With r2SCAN meta-GGA, we obtain for Zr$_{4}$VN (#15) an energy of formation of -0.6 eV per atom.
Calculations on Nd$_{10}$SiO$_{4}$(AsO$_{4}$)$_{9}$ (#82) with r2SCAN meta-GGA yield an energy of formation of -2.6 eV per atom.